We ran LDA on a neutral Br interstitial in BeBr2 (P3121) (27-atom cell) and found that its net spin moment of the cell is 1 μB and its largest spin moment on one atom is 0.301 μB.
We ran PET-MAD-S 1.6+D3(BJ) (machine-learned potential) on the (110) surface of BaSrF2Cl2 (Imma) (4.3 Å film) and found that its surface energy is 0.45 J/m2.
When a slab cut parallel to the (110) plane of MoNiSi (~10 Å thick, indexed on the ordered crystal's axes, outermost Mo replaced by Nb) is calculated with PBE, the density of states within about 0.2 eV of the Fermi level is 0.908 states/eV per atom, the spin polarisation near the Fermi level is 18.17 % and the largest spin moment on one atom is 0.660 μB.
We ran PBE on a (10-10)-oriented wurtzite BP surface (thickness t = 8.3 Å) (remark: doubtful: it includes the strain energy of another functional's geometry) and found that its surface energy is 1.48 J/m2.